DFT results

Calculations on Al,Ti-codoped m-ZrO2 (P21/c), 12.5% Al and 6.25% Ti per cation site, compensating V_O on 3.12% of O sites (fully relaxed, single Zr26Al4Ti2O62 SQS) with r2SCAN+rVV10 (remark: not checked against measurements) yield a shortest edge length of the pseudo-cubic unit cell of 5.101 angstrom, a pseudocubic lattice parameter bpc, with apc ≤ bpc ≤ cpc of 5.129 angstrom and a longest cell edge in the pseudocubic setting of 5.303 angstrom. With LDA, we obtain for (Sc, Ta)-codoped t-ZrO2 (P42/nmc) with dopants on 12.5% and 12.5% of cation sites, respectively (fully relaxed, single Zr24Sc4Ta4O64 SQS) (remark: not checked against measurements) a shortest edge length of the pseudo-cubic unit cell of 5.010 angstrom, a pseudocubic lattice parameter bpc, with apc ≤ bpc ≤ cpc of 5.021 angstrom and a longest cell edge in the pseudocubic setting of 5.098 angstrom. With HSE06, we obtain for the tetragonal polymorph of ZrO2 (P42/nmc) with germanium replacing 12.5% of the host cations (fully relaxed, single Zr28Ge4O64 SQS) (remark: not checked against measurements; the tetragonal cell is distorted, and is tetragonal only on average) a shortest edge length of the pseudo-cubic unit cell of 5.043 angstrom, a pseudocubic lattice parameter bpc, with apc ≤ bpc ≤ cpc of 5.046 angstrom and a longest cell edge in the pseudocubic setting of 5.255 angstrom. With r2SCAN+rVV10, we obtain for tetragonal (P42/nmc) HfO2 with Y on 12.5% of the cation sites and Nb on 12.5% of the cation sites (stress-free, one quasi-random Hf24Y4Nb4O64 cell) (remark: not checked against measurements) a shortest edge length of the pseudo-cubic unit cell of 5.083 angstrom, a pseudocubic lattice parameter bpc, with apc ≤ bpc ≤ cpc of 5.098 angstrom and a longest cell edge in the pseudocubic setting of 5.173 angstrom. With HSE06, we obtain for tetragonal HfO2 (P42/nmc) whose cation sites are 3.12% La and 3.12% Sc and whose O sites are 1.56% vacant for charge compensation (fully relaxed, single Hf30LaScO63 SQS) (remark: not checked against measurements; the tetragonal cell is distorted, and is tetragonal only on average) a shortest edge length of the pseudo-cubic unit cell of 5.093 angstrom, a pseudocubic lattice parameter bpc, with apc ≤ bpc ≤ cpc of 5.098 angstrom and a longest cell edge in the pseudocubic setting of 5.174 angstrom. With PBEsol, we obtain for m-HfO2 (P21/c) (film constrained in plane to the (111) net of the polar phase, biaxially strained by +2%, in its own energetically favored orientation) (remark: not checked against measurements) a shortest edge length of the pseudo-cubic unit cell of 4.926 angstrom, a pseudocubic lattice parameter bpc, with apc ≤ bpc ≤ cpc of 5.092 angstrom and a longest cell edge in the pseudocubic setting of 5.303 angstrom. Calculations on monoclinic (P21/c) ZrO2 with La on 12.5% of the cation sites and compensating vacancies on 3.12% of the O sites, with the dopants filling adjacent cation planes in turn, normal to the polar phase's a axis (no applied stress or strain, modeled with a Zr28La4O62 cell) with PBEsol (remark: not checked against measurements) yield a shortest edge length of the pseudo-cubic unit cell of 5.204 angstrom, a pseudocubic lattice parameter bpc, with apc ≤ bpc ≤ cpc of 5.221 angstrom and a longest cell edge in the pseudocubic setting of 5.356 angstrom. Calculations on the antipolar Pbca phase of HfO2 with 18.8% Sn substitution on the cation sublattice (fully relaxed, single Hf26Sn6O64 SQS) with r2SCAN (remark: not checked against measurements) yield a shortest edge length of the pseudo-cubic unit cell of 5.006 angstrom, a pseudocubic lattice parameter bpc, with apc ≤ bpc ≤ cpc of 5.063 angstrom and a longest cell edge in the pseudocubic setting of 5.221 angstrom. Calculations on indium-doped tetragonal ZrO2 (space group P42/nmc) with In on 6.25% of its cation sites and compensating vacancies on 1.56% of its O sites (lattice-matched to the polar phase's (001) plane under 0% biaxial strain, own minimum-energy orientation, cation disorder from a single Zr30In2O63 SQS) with PBEsol (remark: not checked against measurements) yield a shortest edge length of the pseudo-cubic unit cell of 5.060 angstrom, a pseudocubic lattice parameter bpc, with apc ≤ bpc ≤ cpc of 5.071 angstrom and a longest cell edge in the pseudocubic setting of 5.257 angstrom. With r2SCAN+rVV10, we obtain for antipolar Pbca ZrO2 co-doped with 12.5% Y on the cation sublattice and 6.25% F on the anion sublattice (fully relaxed, single Zr28Y4O60F4 SQS) (remark: not checked against measurements) a shortest edge length of the pseudo-cubic unit cell of 5.083 angstrom, a pseudocubic lattice parameter bpc, with apc ≤ bpc ≤ cpc of 5.137 angstrom and a longest cell edge in the pseudocubic setting of 5.284 angstrom. With r2SCAN+rVV10, we obtain for monoclinic (P21/c) Hf0.5Zr0.5O2 with uncompensated vacancies on 1.56% of the O sites (clamped to the polar phase's (111) plane at -2% biaxial strain, in its own lowest orientation, one quasi-random Hf16Zr16O63 cell) (remark: not checked against measurements; the monoclinic phase is strongly distorted) a shortest edge length of the pseudo-cubic unit cell of 5.041 angstrom, a pseudocubic lattice parameter bpc, with apc ≤ bpc ≤ cpc of 5.157 angstrom and a longest cell edge in the pseudocubic setting of 5.345 angstrom. Calculations on Ba-substituted m-phase Hf0.5Zr0.5O2 (P21/c) with a Ba cation fraction of 3.12% and a compensating O-vacancy fraction of 1.56% (lattice-matched to the polar phase's (001) plane under -1% biaxial strain, own minimum-energy orientation, cation disorder from a single Zr16Hf15BaO63 SQS) with LDA (remark: not checked against measurements) yield a shortest edge length of the pseudo-cubic unit cell of 4.949 angstrom, a pseudocubic lattice parameter bpc, with apc ≤ bpc ≤ cpc of 5.165 angstrom and a longest cell edge in the pseudocubic setting of 5.270 angstrom.